compound, space group, system, functional, Bader charge of Zr (one atom 3.8 Å from the defect's centre) [e], Bader charge of Zr (one atom 4.3 Å from the defect's centre) [e], Bader charge of O (one atom 4.3 Å from the defect's centre) [e], Bader charge of O (one atom 4.9 Å from the defect's centre) [e], Bader charge of Zr (one atom 5.0 Å from the defect's centre) [e], Bader charge of O (one atom 5.5 Å from the defect's centre) [e]
monoclinic zirconia, P21/c, "Si_Zr–Ta_Zr, charge -1", r2SCAN, 2.64, 2.65, -1.30, -1.36, 2.65, -1.36